Simulation summary

At the r²SCAN+D3(BJ) level, HfGeSe4 (I41/a) (-1.2% uniaxial strain along [100]) shows a DOS near EF (about ±0.4 eV) of 0.221 states/eV per atom.